DFT results

Formula, Case, Functional, Remark, Vertical trap level ET − EV(a-In3GaZn2O8) for charge +2 → +3 [eV], "E_rel (q: +2 → +3, after the vertical transition) [eV]", ΔQ between the relaxed geometries of charge states +3 and +2 [amu^½ Å]
interstitial In near the interface of amorphous HfO2 on amorphous In3GaZn2O8, "5.3 Å into the amorphous HfO2 from interface 1, bonded to 6 O at charge +3, bonded to 1 Hf + 4 O at charge +1", HSE, one site in one model; one charge is only metastable; includes a wider rearrangement of the stack; the defect moves or rebonds away from this site; not converged with the cell's size; its depth differs with its charge; this method missed its lab check; includes rebonding, 1.03, 1.66, 23.4